We ran DFT (r2SCAN) on MgZrPt4 intermetallic [F-43m] and found that its bulk elastic modulus is 202 GPa.
When K2LiInAs2 (potassium lithium indium arsenide) [Cmce] is calculated with DFT (r2SCAN), the bulk elastic modulus is 27 GPa.
When HfTi2 intermetallic [P6/mmm] is calculated with DFT (PBEsol), the bulk elastic modulus is 118 GPa.
When Y2PtSi (yttrium platinum silicide) [Amm2] is calculated with DFT (r2SCAN), the bulk elastic modulus is 98 GPa.
We ran DFT (r2SCAN) on antiperovskite Nd3PbN [Pm-3m] and found that its bulk elastic modulus is 82 GPa.
When AgSbSe [Pnma] is calculated with r2SCAN+rVV10, the bulk elastic modulus is 47 GPa.
We ran r2SCAN+rVV10 on RuMo2Se4 [P-1] and found that its bulk elastic modulus is 53 GPa.
When Ca4Cu3Ga intermetallic [Pmm2] is calculated with DFT (PBEsol), the bulk elastic modulus is 40 GPa.
When Na2UTeO7 [Ama2] is calculated with DFT (r2SCAN), the bulk elastic modulus is 85 GPa.
When CaPbZr2O6 (calcium lead zirconium oxide) [Pmc21] is calculated with DFT (r2SCAN), the bulk elastic modulus is 115 GPa.
We ran r2SCAN+rVV10 on Al2TeS2 [I41md] and found that its bulk elastic modulus is 33 GPa.
We ran DFT (r2SCAN) on LaVO3 [Pnma] and found that its bulk elastic modulus is 180 GPa.
We ran DFT (r2SCAN) on TiTa3C4 (titanium tantalum carbide) [Pm-3m] and found that its bulk elastic modulus is 323 GPa.
We ran DFT (r2SCAN) on Y5Mg4Ru4 [I4/mmm] and found that its bulk elastic modulus is 66 GPa.
We ran DFT (r2SCAN) on HfIrGe [Pnma] and found that its bulk elastic modulus is 211 GPa.
We ran DFT (r2SCAN) on BaErCd4 intermetallic [P6/mmm] and found that its bulk elastic modulus is 43 GPa.